Calculated properties

amorphous In-Zn-O with In:Zn = 2:1, O atom (bonded to 3 In; to 3 In and 1 Zn without the defect; 2.40 Å from the defect) at an O vacancy (charge +2; the missing O was bonded to 4 In; nearest metals In at 2.3 Å, In at 2.4 Å, In at 2.5 Å, In at 2.8 Å and Zn at 3.4 Å) by DFT-r2SCAN (remark: such values missed their lab check; a learned potential made the glass) => oxygen-17 quadrupolar coupling C_Q 4.79 MHz, quadrupole asymmetry parameter η 0.88
amorphous porous organosilicate (SiCOH) with a 2:3 molar ratio of methyl groups to silicon (Si₂₇C₁₈O₄₅H₅₄ structural model), reaction Si-O + CH3OH → Si-OCH3 + H-O of one molecule with one Si-O bond, single typical site: bond length 1.62 Å, Si under attack with 3 O and 1 C neighbors, departing O with 2 Si neighbors and a bond angle of 150° by r²SCAN+rVV10 (remark: the glass is a bond-switching model) => calculated supercell bandgap at the Γ point prior to insertion of the molecule 6.22 eV, calculated HOMO–LUMO gap of the reactant-complex cell at Γ 5.47 eV, calculated zone-center band gap of the transition-state supercell 5.54 eV, calculated Γ–Γ gap of the periodic cell in the product configuration 6.07 eV
rhombohedral AlLaO₃ [R3̄c, No. 167], Sr_La–Hᵢ pair, charge 0, atom: O with 1 H at 0.99 Å, 2 Al at 1.96 to 2.06 Å, 3 La at 2.56 to 2.96 Å and 1 Sr at 2.87 Å, 1.0 Å from the defect by r²SCAN ΔSCF (remark: such values missed their lab check) => O 1s XPS chemical shift relative to the defect-free host 2.35 eV, initial-state contribution to the O 1s core-level shift relative to the perfect crystal 1.78 eV, screening contribution to the O 1s binding-energy shift with respect to the pristine crystal 0.57 eV
Ti-substituted Pca2₁ HfO₂, 12.5% of cation sites, (001) film, εxx = εyy = 0%, single SQS cell (Hf₂₈Ti₄O₆₄), lowest unconstrained switching pathway found, 32 f.u. switched by r²SCAN+rVV10 => transition-state cell volume normalized per cation site 32.60 Å3, calculated energy gap (at the transition state) 3.3 eV
Al(N(CH3)2)3 adsorbed on Al/Sc-terminated Al3Sc(111) precovered with 6.9 Cl per nm², supercell area of 2.03 nm² by RPBE//rev-vdW-DF2 (remark: the same calculation in rev-vdW-DF2 missed its lab check on clean surfaces; the layer rearranges into a higher form than its reference, and a lower one may exist) => adsorbate binding energy (negative = attractive) 1.50 eV, shift in adsorption energy vs. the clean surface (positive if weaker) 1.82 eV
amorphous TiO2, reaction Ti-O + HCl → Ti-Cl + H-O of one molecule with one Ti-O bond, at one 1.92 Å bond picked for a low transition state, with the attacked Ti bonded to 5 O, and the leaving O to 3 Ti at angles of 101° and 131° to the bond, before the molecule comes by r²SCAN+rVV10 (remark: a learned potential made the glass) => net Bader charge of the titanium atom under attack 2.27 e, q_Bader(leaving O) -1.22 e
adsorbate-free rutile GeO₂(110), etch step *GeBr2 + HBr(g) → *GeBr2-Br + H (on 1 O) (HBr splitting its H-Br bond; once the site has reacted with 2 HBr), cell area 1.07 nm² by HSE06-D3(BJ)//r²SCAN+rVV10 (remark: not checked against measurements; other bonds change too; sensitive to the slab's thickness; the product isn't quite the equation's) => ΔE (separated reactants → product) 0.15 eV
beta-Si₃N₄, Ti_Si–Vac_N pair, 3-fold Si-coordinated N site, mean distance 1.73 Å, total magnetic moment 1 μB for q = 0 and 0 μB for q = -1 by r²SCAN + one-dimensional multiphonon theory with HSE06 coupling (remark: other routes probably dominate; such values missed their lab check badly, and real capture can be far faster) => electron trapping cross-section at 300 K, direct multiphonon mechanism, trap charge 0 before capture 1.4e-23 cm²
[Ti(H₃SiO₄)(H₂O)₅]2+ (solvent: water), octahedral, doublet, ligand bound by 1 O, protonated at O ×3; ligand, in any protonation state: silicate by ωB97M-V/SMD//B3LYP-D4 with no outer waters => Ti–O(ligand) Wiberg bond index 0.89, min. Ti–O(aqua) Wiberg bond order (WBO) 0.30, highest Wiberg bond index (WBI) between Ti and a coordinated water molecule 0.37
Pt(111) with adsorbed cyclo-CCH₂CH₂CHCCHCH₂CH by rev-vdW-DF2 => minimum adsorbate–surface C–Pt distance 2.03 angstrom, largest C-C bond length inside the adsorbate 1.55 angstrom
reaction Ir(C2H4)2(acac)* → Ir(CH3C(O)CC(CH3)O)(C2H4)2* + H* on Ir(111) precovered with 5.6 NH per nm², 1.61 nm² cell, acac: acetylacetonate by optB88-vdW//rev-vdW-DF2 (remark: the same calculation in rev-vdW-DF2 missed its lab check on clean surfaces' barriers; the layer has a lower arrangement that the search missed; the layer rearranges into a higher form than its reference, and a lower one may exist; the search may have missed a lower arrangement of the layer) => reaction barrier measured from the adsorbed reactant 1.36 eV, energy of the activated complex relative to the reactant in the gas phase -0.05 eV, transition-state destabilisation relative to the clean surface, both energies referenced to the gas (positive = less stable) 1.65 eV
amorphous In-Ga-Zn-O (In:Ga:Zn = 1:4:1), O atom (bonded to 2 Ga and 1 Zn; 3.09 Å from the defect) at an O vacancy (charge 0; the missing O was bonded to 3 Ga; nearest metals Ga at 2.2 Å, Ga at 2.3 Å, Ga at 2.3 Å, Zn at 2.8 Å and Ga at 3.1 Å) by HSE06 on r²SCAN geometries (remark: such values missed their lab check; a learned potential made the glass; includes a lasting rearrangement of the glass) => oxygen-17 quadrupolar coupling C_Q -5.36 MHz
the reaction Ti(CH3)Cl3* + H* → Ti(CH3)Cl2* + HCl* on Si-terminated C49-TiSi2(021) (axes a < c < b) by harmonic transition-state theory on rev-vdW-DF2 (remark: this method missed its lab check on barriers; the surface itself rearranges; only an estimate, as no saddle converged) => log10 of the backward rate constant in site⁻¹ s⁻¹ at 300 °C and unit coverages 8.2
o-Hf₀.₅Zr₀.₅O₂ (Pca2_1) anion-doped with Se on 6.25% of the anion sublattice, 0 GPa, Hf₁₆Zr₁₆O₆₀Se₄ quasirandom supercell, single configuration by r²SCAN+rVV10 => orientationally averaged static dielectric constant, clamped cell 27.7, static dielectric constant along the long a axis at fixed strain 23.3, static relative permittivity εr along the b axis at constant strain 26.0, static dielectric constant parallel to the polarization axis c at constant strain 33.7
t-HfO₂:Ho (P42/nmc) with 18.8% Ho on the cation sublattice and 4.69% charge-compensating V_O on the O sublattice, 0 GPa, Hf₂₆Ho₆O₆₁ quasirandom supercell, single configuration by r²SCAN+rVV10 (remark: this method missed its lab check; the polar phase is strongly distorted; the tetragonal cell is distorted, and is tetragonal only on average; nearer to cubic than to tetragonal) => total energy relative to the ferroelectric orthorhombic phase (Pca21) -52.5 meV per formula unit
gaseous Si(CF3)4, name: tetrakis(trifluoromethyl)silane by binary-encounter-Bethe (BEB) theory on G0W0 levels//ωB97X-D3(BJ) (remark: not checked against measurements) => total ionization cross section at an incident electron energy of 15 eV 0.193 Å², total ionization cross section at an incident electron energy of 20 eV 2.15 Å², total ionization cross section at an incident electron energy of 30 eV 8.48 Å², total ionization cross section at an incident electron energy of 50 eV 16.1 Å², total ionization cross section at an incident electron energy of 70 eV 19.6 Å², total ionization cross section at an incident electron energy of 100 eV 21.3 Å²
clean (0001) surface of titanium, C atom (in C4MoO4; bonded to O and Mo, and to 3 Ti of the surface; one of 3 alike) of reacted Mo(CO)6 (split into C4MoO4 (on Ti), C (on Ti), O (on Ti) and CO (on Ti)), adsorbed at an areal density of 0.84/nm² by r²SCAN+rVV10 (remark: other products may be lower) => bond distance R(C–O) 1.42 angstrom, bond distance R(C–Mo) 2.11 angstrom, shortest C–Ti_surf bond distance 2.09 angstrom, max. C-Ti bond length (adsorbate-substrate) 2.16 angstrom, height h above the top non-H atom of the adsorbate-free slab 1.3 angstrom
perovskite SrTiO₃ with 6 Sr replaced by Ba and 6 Ti by Hf in a supercell of 8 formula units, single SQS, zero stress, space group Cm, pseudocubic a ≤ b ≤ c by r²SCAN+rVV10 (remark: this method missed its lab check; the cell is polar, so this may be a frozen ferroelectric's response; omits the quantum motion that keeps real SrTiO3 non-polar) => a-axis soft-mode frequency 168 cm-1, wavenumber of the soft transverse optical phonon polarised along b 168 cm-1, frequency of the soft mode polarized along c 72 cm-1, relative contribution of the soft mode to the lattice dielectric constant along a 0.22, soft-mode fraction of the ionic dielectric constant along b 0.22, Δε_soft/ε_ion along c 0.17
substitutional In on the Ti site in amorphous Ti₄₂Si₈N₅₀, arithmetic mean over sites by PBEsol on r²SCAN geometries (remark: not checked against measurements; a learned potential made the glass; sites were chosen for an easy hop of the host's atom) => hopping barrier to a neighbouring vacant Ti site 0.51 eV
amorphous In-Ga-O with In:Ga = 3:1, In atom (bonded to 6 O; 3.07 Å from the defect) at interstitial H (charge +1; as a hydroxyl; nearest metals In at 2.5 Å, In at 2.7 Å, In at 2.9 Å, In at 3.0 Å and In at 3.1 Å) by DFT-r2SCAN (remark: not checked against measurements; a learned potential made the glass; without the cell's charged background, about 0.2 eV higher per unit of positive charge; with the core hole its sign may differ) => In 1s XPS binding energy shift (initial-state approximation) referenced to the mean of all In sites in the defect-free film -0.28 eV, initial-state contribution to the In 1s binding energy shift, referenced to the same atom with no defect present 0.13 eV
GaN(101̄0) surface carrying 4.1 adsorbed hydrogen atoms per nm², with no adsorbates beforehand, 0.99 nm² supercell by rev-vdW-DF2//r²SCAN+rVV10 => E_vac(modified) − E_vac(unmodified), each relative to the potential deep in the slab -0.09 eV
4H-SiC (space group P6₃mc) in which Ti replaces 6.25% of the C atoms (3.0×10²¹ cm⁻³), periodically repeated neutral dopants, k site coordinated by 4 Si, r2SCAN lattice constants of the pristine host, site symmetry m, no SOC by TASK on r²SCAN geometries (remark: not checked against measurements; the structure may be peculiar to so small a cell) => average energy above the valence band maximum of the Ti d level in the conduction band 4.48 eV, E_min − E_VBM for the Ti d level in the conduction band 3.03 eV, upper edge of the titanium d resonance in the conduction band with respect to the valence-band maximum 7.90 eV, electron filling of the titanium d level resonant with the conduction band 0.0 %, Ti contribution to the Ti d-derived level in the conduction band 42 %
O at a subsurface interstitial site of Si-terminated ZrSi₂(021), axes c < a < b, the most weakly bound atom of an adsorbed layer of 4.9 O atoms/nm² (3 per cell), with the others left on the surface, most stable site 2.58 to 5.16 Å deep by r²SCAN+rVV10 on rescaled rev-vdW-DF2 geometries (remark: the same calculation in rev-vdW-DF2 missed its lab check on pure metals) => ΔE relative to on-surface O 1.79 eV
AlN(0001̄)-2x2 (clean, with Al adatoms), reaction AlCl3(g) → AlCl2* + Cl* (dissociative adsorption; AlCl2 goes to the N rest atom and Cl to the Al adatom) at an adatom and the nearest rest atom (bare Al and bare N), cell area 1.00 nm² by r²SCAN+rVV10 => ΔZPE‡ relative to the adsorbed pre-reaction complex -0.02 eV, ΔZPE‡ relative to the separated reactants 0.01 eV, ZPE(adsorbed pre-reaction complex) − ZPE(separated reactants) 0.03 eV, ZPE contribution to the product energy relative to the separated reactants 0.03 eV